DFT results

formula; symmetry; case; theory; remark; ²⁷Al isotropic hyperfine coupling constant [MHz]; ²⁷Al dipolar hyperfine coupling b (A_∥ = a_iso + 2b) [MHz]
θ-Al2O3; -; oxygen-site fluorine complexed with a missing oxygen atom, charge 0, spin 1/2, on the O site with 3 Al at a mean 1.83 Å and the O site with 3 Al at a mean 1.79 Å, about C1 symmetry, nucleus: Al with 2 O at 1.82 to 1.85 Å and 1 Al at 2.46 Å, with the most spin; DD-PBE0 on HSE06 geometries; the isotropic part lacks core polarization; 14.2; 33.8
wurtzite AlN; P63mc; Li on Al's site next to a vacancy of N, charge +2, spin 1/2, about Cs symmetry, nucleus: Al with 4 N at 1.89 to 1.90 Å, 2.87 Å from the atom with the most spin; r²SCAN on HSE06 geometries; the isotropic part lacks core polarization; 7.41; 0.41